DFT results

DFT (r2SCAN) predicts that Pt2FeZr6 (space group Amm2) has a C44 of 30.8 GPa, a C55 of 31.2 GPa and a C66 of 36.0 GPa.

DFT (r2SCAN) predicts that AuPdMgSc (space group F-43m) has a C11 of 142 GPa, a C12 of 93.0 GPa and a C44 of 47.4 GPa.

r2SCAN+rVV10 predicts that C6H6CdN4O4 (space group P-1) has a C44 of 9.4 GPa, a C55 of 1.8 GPa, a C66 of 6.2 GPa, a C14 of -1.4 GPa, a C15 of 0.6 GPa and a C16 of 2.6 GPa.

r2SCAN+U gives AgMo3O16P3 (space group P-1) a C44 of 30.4 GPa, a C55 of 28.4 GPa, a C66 of 12.8 GPa, a C14 of 0.1 GPa, a C15 of -2.9 GPa and a C16 of -0.1 GPa.

r2SCAN+rVV10 predicts that C6H8Be2F6N4 (space group C2/c) has a C11 of 39.3 GPa, a C12 of 25.5 GPa, a C13 of 18.0 GPa, a C22 of 45.8 GPa, a C23 of 13.7 GPa and a C33 of 36.5 GPa.

DFT (r2SCAN) predicts that TbNiB4 (space group I4/mmm) has a C11 of 404 GPa, a C12 of 112 GPa, a C13 of 64.1 GPa, a C33 of 498 GPa, a C44 of 130 GPa and a C66 of 152 GPa.

DFT (r2SCAN) predicts that In3Pd5 (space group Pbam) has a C11 of 216 GPa, a C12 of 86.5 GPa, a C13 of 121 GPa, a C22 of 221 GPa, a C23 of 130 GPa and a C33 of 183 GPa.

r2SCAN+rVV10 gives GeAs4Se7 (space group P-3m1) a C11 of 117 GPa, a C12 of 30.5 GPa, a C13 of 21.0 GPa, a C33 of 43.5 GPa, a C44 of 21.3 GPa and a C14 of 9.4 GPa.

DFT (r2SCAN) predicts that CuDy3SiSe7 (space group P6_3) has a C11 of 114 GPa, a C12 of 38.7 GPa, a C13 of 47.8 GPa, a C33 of 67.5 GPa and a C44 of 33.2 GPa.

DFT (r2SCAN) predicts that Ti4Fe (space group I4/m) has a C11 of 188 GPa, a C12 of 98.0 GPa, a C13 of 68.0 GPa, a C33 of 190 GPa, a C44 of 50.4 GPa and a C66 of 47.6 GPa.

DFT (r2SCAN) gives Bi3Sc5 (space group Pnma) a C11 of 115 GPa, a C12 of 44.5 GPa, a C13 of 42.5 GPa, a C22 of 123 GPa, a C23 of 45.9 GPa and a C33 of 114 GPa.

DFT (r2SCAN) gives CrAs4 (space group C2/c) a C11 of 134 GPa, a C12 of 34.3 GPa, a C13 of 14.2 GPa, a C22 of 133 GPa, a C23 of 11.0 GPa and a C33 of 132 GPa.

DFT (r2SCAN) gives GaPtCr (space group Cm) a C46 of 11.2 GPa.

DFT (r2SCAN) gives TaPbF7 (space group P2_1/m) a C11 of 76.6 GPa, a C12 of 39.6 GPa, a C13 of 34.4 GPa, a C22 of 95.3 GPa, a C23 of 44.3 GPa and a C33 of 91.1 GPa.

DFT (r2SCAN) predicts that ZnHf2Sb3 (space group P-4m2) has a C11 of 161 GPa, a C12 of 64.0 GPa, a C13 of 62.8 GPa, a C33 of 177 GPa, a C44 of 44.9 GPa and a C66 of 91.7 GPa.

DFT (r2SCAN) predicts that Ca3Zn3Si (space group C2/m) has a C46 of 2.3 GPa.

DFT (r2SCAN) gives Sn3InIr2Ba2 (space group Cm) a C46 of -0.1 GPa.

DFT (r2SCAN) gives CrZn2MgN4 (space group Pmn2_1) a C11 of 242 GPa, a C12 of 124 GPa, a C13 of 107 GPa, a C22 of 245 GPa, a C23 of 100 GPa and a C33 of 267 GPa.

r2SCAN+rVV10 gives SbS2 (space group C2/m) a C11 of 97.6 GPa, a C12 of 30.7 GPa, a C13 of 21.1 GPa, a C22 of 85.9 GPa, a C23 of 15.5 GPa and a C33 of 26.9 GPa.

DFT (r2SCAN) gives La6Cu6O17 (space group C2/m) a C46 of 2.1 GPa.

DFT (r2SCAN) predicts that Y4GaSeS2 (space group P2/m) has a C46 of 23.5 GPa.

DFT (r2SCAN) predicts that Ga16Pd3Y4 (space group P4/mmm) has a C11 of 149 GPa, a C12 of 62.7 GPa, a C13 of 58.1 GPa, a C33 of 161 GPa, a C44 of 39.5 GPa and a C66 of 62.4 GPa.

DFT (r2SCAN) predicts that CaGeO3 (space group R-3) has a C15 of 30.1 GPa.

DFT (r2SCAN) predicts that PdRhY3 (space group P-1) has a C24 of -6.5 GPa, a C25 of -0.3 GPa, a C26 of -5.7 GPa, a C34 of 7.2 GPa, a C35 of 4.8 GPa and a C36 of 6.1 GPa.

r2SCAN+rVV10 predicts that NbAgCs2S4 (space group Fddd) has a C44 of 3.7 GPa, a C55 of 3.4 GPa and a C66 of 13.1 GPa.

DFT (r2SCAN) gives Sr8Zn2Ga (space group C2/m) a C44 of 11.0 GPa, a C55 of 6.5 GPa, a C66 of 12.1 GPa, a C15 of -3.4 GPa, a C25 of -0.5 GPa and a C35 of -0.6 GPa.

r2SCAN+rVV10 predicts that N2H8TiP4O13 (space group P-1) has a C45 of -5.7 GPa, a C46 of -2.1 GPa and a C56 of 9.6 GPa.

r2SCAN+rVV10 gives InMnYSe3 (space group Cmcm) a C44 of 1.3 GPa, a C55 of 27.5 GPa and a C66 of 21.0 GPa.

DFT (r2SCAN) predicts that ZrScCuS4 (space group Imma) has a C11 of 148 GPa, a C12 of 49.8 GPa, a C13 of 63.5 GPa, a C22 of 132 GPa, a C23 of 67.0 GPa and a C33 of 123 GPa.

r2SCAN+rVV10 gives MgSbS2Cl (space group C2/m) a C46 of 6.7 GPa.

DFT (r2SCAN) predicts that CsAgSnF6 (space group P312) has a C11 of 37.4 GPa, a C12 of 31.3 GPa, a C13 of 15.7 GPa, a C33 of 21.3 GPa, a C44 of 10.1 GPa and a C15 of -3.4 GPa.

DFT (r2SCAN) gives CaHfAs2O8 (space group C2/m) a C44 of 58.7 GPa, a C55 of 49.8 GPa, a C66 of 33.1 GPa, a C15 of 23.9 GPa, a C25 of 18.9 GPa and a C35 of 8.6 GPa.